Calculated properties

Al substituting for Sc at the coincidence interface of Al3Sc(111) with two sheets of graphene, 0.87 nm² per antisite atom, surface-cell ratio 3:16, rotation angle 30°, 1.8% and 1.8% strain applied to graphene; r2SCAN+rVV10 (remark: not checked against measurements; an idealized interface, with no sites tried inside the graphene); free-surface segregation energy from a substitutional site in bulk Al3Sc (negative if bound) (antisite atom on the graphene fracture surface): 2.46 eV